Computed values

A surface W atom (bonded to 10 W, and to W of the adsorbate; level with the adsorbate-free surface's top heavy atom; one of 2 alike) beside the adsorbed product of the step WF4* → WF3* + F* (earlier: WF6 dissociates at its bond to F, then the fragment gives F to the face) on bare W(110) (coverage 0.88 per nm²) was studied in RPBE ΔSCF on r2SCAN+rVV10 geometries (remark: its lab check passed, but had no case like this; the product may have lower forms), where its W 4f7/2 BE (vs. E_F, one-point calibration to experiment) equals 31.00 eV and its W 4f7/2 core-level shift with respect to the substrate line equals -0.39 eV.